DFT results

compound & space group & system & theory & mean distance to the nearest neighbour [Å] & distance between the film's outermost nuclei [Å] & shortest distance between two atoms [Å] \\
\hline
(11-20)-oriented TaMoCN surface & P3m1 & film thickness 4.4 Å & PBE & 2.102 & 2.832 & 2.079 \\